Crystal	Space group	Method	Calculated energy gap [eV]	expt.
Cu3ScS3	P-31m, #162	HSE06	2.13	Cu3ScS3 (trigonal, P-3): band gap = 1.86 eV (thermal gap from conductivity)
NaAg2AlF6	Fm-3m, #225	r2SCAN	2.82	-
Na4NiO4	P-421c	r2SCAN	0.00	-
LuAgOSe	Pmn2_1, #31	HSE06	2.05	-